First-principles data

DFT-PBEsol predicts that the (11-20) facet of BaAgSi (barium silver silicide) [#194] (8.7 Å thick) has a density of states within about 0.2 eV of the Fermi level of 0.960 states/eV per atom. DFT-r2SCAN gives an yttrium atom occupying a niobium lattice site (YNb) in 1T-niobium diselenide (1 of 9 replaced) a density of states within about 0.4 eV of the Fermi level of 0.518 states/eV per atom. BLYP predicts that a neutral Al vacancy in Mn4AlSnC2 [P-6m2] (32-atom cell) (remark: not the ground state; doubtful) has a net spin moment of the cell of 34.32 μB. r2SCAN+rVV10 gives Sn2Si4C3Ge3 [#6] (remark: doubtful) a density of states within about 0.4 eV of the Fermi level of 0.210 states/eV per atom. DFT-HSE06 gives the (10-10) facet of Ca-Zn-Sn compound CaZnSn [#186] (4.0 Å thick) a calculated band gap of 0.00 eV. HSE12s gives a nitrogen atom occupying a sulfur lattice site (NS) in Ti5S4 (titanium sulfide) [#87] (1 of 12 replaced) a density of states within about 0.4 eV of the Fermi level of 0.476 states/eV per atom. N12 predicts that a phosphorus atom occupying an arsenic lattice site (PAs) (site 2 of 2) in ordered InAs0.75Sb0.25 [#121] (1 of 12 replaced) has a substitution energy of 0.07 eV. DFT-HSE06 gives SrPdTe [Fdd2] a lattice constant a of 4.485 Å, a lattice constant c of 16.25 Å, a density of 6.540 g/cm³, a mean distance to the nearest neighbour of 2.905 Å and a mean distance from Sr to its 12 nearest neighbours of 3.471 Å. r2SCAN+SOC gives a palladium atom occupying a platinum lattice site (PdPt) (next to 6 Cu, 2 In and 4 Pt) in Pt-Cu-In compound Pt3Cu2In [#12] (1 of 18 replaced) a density of states within about 0.4 eV of the Fermi level of 0.386 states/eV per atom. DFT-r2SCAN gives a neutral iodine vacancy (VI) in Ac3O4I [#123] (32-atom supercell) (remark: doubtful) a net spin moment of the cell of 0.111 μB and a largest spin moment on one atom of 0.003 μB. DFT-HSE06 predicts that the (0 0 1) facet of perovskite YRuO3 (5.1 Å thick) has an ionization potential of 5.61 eV. BEEF-vdW predicts that the neutral nitrogen interstitial (N_i) in Ti-In compound Ti3In [#225] (32-atom supercell) (remark: doubtful) has a net spin moment of the cell of 14.67 μB. DFT-r2SCAN predicts that a tellurium atom occupying a phosphorus lattice site (TeP) in ZnSiPAs [#24] (1 of 8 replaced) has a lattice constant a of 5.534 Å, a lattice constant b of 5.546 Å, a lattice constant c of 10.74 Å, a mean distance from the doped site to its 4 nearest neighbours of 2.626 Å and a change in volume per atom of 2.274 %. MACE-MPA-0 (machine-learned potential) gives the (11-20) facet of Ba-Rh-Zn compound Ba2Rh2Zn [#166] (4.4 Å thick) a surface energy of 0.52 J/m2. DFT-PBEsol predicts that a neutral Se vacancy in PtBi2Se [R-3m] (28-atom cell, from the pure elements) has a formation energy of 0.98 eV. DFT-HSE06 gives Mg2CdHgZn2Te6 [#5] a calculated band gap of 1.89 eV. r2SCAN+D3(BJ)-ATM gives a nanosheet of PdF4 (palladium tetrafluoride) [#64] (2L) a density of states within about 0.2 eV of the Fermi level of 0.450 states/eV per atom. r2SCAN+rVV10 gives the (0 1 0) facet of ScHf2NiCu2Al3 [#38] (16.7 Å thick) a work function of 3.65 eV. DFT-HSE06 predicts that the (11-20) facet of AgInSeTe [#160] (6.7 Å thick) (remark: doubtful: it includes the strain energy of another functional's geometry) has a surface energy of 0.16 J/m2. DFT-r2SCAN predicts that La4PTe3 [#12] has a volume of 32.5 Å³/atom. DFT (LDA) predicts that a gallium atom occupying a mercury lattice site (GaHg) (next to 2 Se and 2 Te) in CdHg2SeTe2 [#5] (1 of 10 replaced) has a calculated gap between filled and empty levels of 0.000 eV. DFT-HSE06 predicts that the (1 0 0) facet of Co-Pt-Ni compound Co4PtNi8 [#12] (3.9 Å thick) has a magnetic moment of 1.26 μB/atom. DFT-r2SCAN gives Ag substituting for Pd (11-fold site) in BaPd4B [Pnma] (1 in 16) a density of states within about 0.4 eV of the Fermi level of 0.293 states/eV per atom. PBEsol+DMFT predicts that Sc3Mn2IrSnGe2 [#38] has a largest lasting moment of a d shell in the paramagnet of 3.280 μB and a largest instantaneous moment of a d shell of 3.481 μB.